Formula, Symmetry, System, Functional, Remark, ΔE_sub [eV]
strontium bismuth oxide SrBi2O4, R-3m, "Pb_Bi, 1 out of 8", r²SCAN+rVV10, -, 1.17
V-Ir-Al compound V2Ir3Al, P4/mmm, "Zn_Al, 1 out of 4", MACE-MPA-0 (machine-learned potential), -, 1.15
Al2C3Ti5 MAX phase, -, "Si_Al, 1 out of 8", vdW-DF2, doubtful: it includes the strain energy of another functional's geometry, 0.07
Hf-Mo-Ga compound HfMoGa6, P4/mmm, "Ti_Hf, 1 out of 4", HSE06, -, -0.05
Mg-Au-Sn compound Mg4Au2Sn, R-3m, "In_Sn, 1 out of 4", r²SCAN, -, -0.07
Cr3Si-type Nb3Si, -, "Cu_Nb, 1 out of 24", SG4, doubtful: it includes the strain energy of another functional's geometry, 0.60
Nb-W-Al compound NbWAl10, P312, "Si_Al (site 2 of 5), 1 out of 40", PET-OMat-S (machine-learned potential), -, 0.50
indium gallium aluminum arsenide In2Ga2Al3As7, Cm, "Mg_Al (site 3 of 3), 1 out of 9", PBEsol, -, 0.55